Calculated properties

Cu2FeGeSe4 (I-42m), on the lattice of Cu2FeSnSe4 by GGA-PBEsol => net magnetic moment 0.00 μB per atom
GdCo5 (P6/mmm), -4.5% uniaxial strain along [0001] by WC => net magnetic moment 2.36 μB per atom [expt.: unstrained GdCo5 (P6/mmm): saturation moment per atom 0.217 μB]
VAg<sub>2</sub>MgF<sub>7</sub> (Imma) by r²SCAN => net magnetic moment 0.00 μB per atom
Mn<sub>8</sub>LiO<sub>13</sub> (R-3) by r²SCAN => net magnetic moment 1.41 μB per atom
Co<sub>2</sub>CdMgO<sub>4</sub> (R3m) by vdW-DF-C09 => net magnetic moment 0.73 μB per atom
Tm (P6<sub>3</sub>/mmc) by GGA-PBE => net magnetic moment 1.03 μB per atom [expt.: saturation moment per atom 7.14 μB]
cubic MnRb<sub>2</sub>F<sub>6</sub> by r²SCAN => net magnetic moment 0.33 μB per atom
PtTiTe<sub>4</sub> (P2/m), pressure: 6 GPa by PBE+D3(BJ) => net magnetic moment 0.02 μB per atom